compound, method, electron barrier from the lower sheet into the upper [eV]
2D heterostructure MoSTe/PtSTe, r2SCAN+rVV10 with HSE06 band edges, 0.389
2D heterostructure PbO/WSi2N4, r2SCAN+rVV10 with HSE06 band edges, 1.25